Compound, Space group, Theory, Remark, B/G, Longitudinal sound velocity [km/s], Transverse sound velocity [km/s], Average speed of sound [km/s], Debye temperature [K], Minimum phonon thermal conductivity [W/m·K]
monoclinic Ba2Ir2In3Sn, Cm, DFT-r2SCAN, "metallic, and in good metals electrons carry most of the heat", 1.90, 3.26, 1.81, 2.02, 202, 0.43
tetragonal AgCuAl2Te4, I-4, r2SCAN+rVV10, -, 2.53, 3.94, 2.01, 2.25, 219, 0.47